DD-RSH-CAM predicts that fluorine at an interstitial site (F_i) in monoclinic boron carbide in Cm, #8 (remark: a lower state may be missing; this method missed its lab check) has a highest stable charge of 1 e and a lowest stable charge of -1 e.